With r2SCAN meta-GGA, we obtain for the Σ25 (534)[11-2] symmetric tilt grain boundary in fcc Rh a shortest Rh–Rh interatomic distance of 2.47 Å.